Simulation summary

At the r2SCAN level, PtMgF6 (P-31c) shows a ρ_calc of 5.765 g/cc, an average nearest-neighbor distance of 1.949 Å, an a of 4.898 Å, a unit cell dimension c of 9.242 Å and a mean bond length between the Mg site and its 6 nearest neighbours of 1.992 Å.